Hf3ZrCo4Ni4Zn4 (P-43m, No. 215); PET-OMat-S (machine-learned potential); volume: 13.8 A^3/atom